* CuInPuS3 (space group Cmcm): r2SCAN meta-GGA absolute value of the spin moment μS at the Pu site (SOC included) 3.93 μB
* La2Fe2I (space group P63/mmc): r2SCAN+rVV10 absolute value of the spin moment μS at the Fe site (SOC included) 2.33 μB